Computed values

crystal; system; functional; remark; result
interstitial H atom in the vicinity of the a-HfO2/a-Al2O3 interface; 0.8 Å into the amorphous Al2O3 from interface 2, bonded to 1 O at charge +1, bonded to 2 Hf at charge -1; r2SCAN; "one site in one model; a metastable level in HSE06; the H stays a proton, with its electrons on the stack's own atoms; not converged with the cell's size; a charge may be bound only by the small cell; the same calculation in HSE06 missed its lab check"; Et − Ev (0/-1), a-HfO2 0.96 eV
O-vacancy defect near the interface of an amorphous HfO2 film on amorphous SiO2; 2.7 Å into the amorphous HfO2 from interface 1, at a site bonded to 3 Hf; HISS; "one site in one model; not converged with the cell's size; the same calculation in HSE06 missed its lab check"; Et − Ev (+1/0), a-HfO2 5.06 eV